Task: estimate the r2SCAN+D3(BJ) result for Pb substituting for Bi in BiTeSe4 (P-1) (1 in 6).
Answer: substitution energy 0.10 eV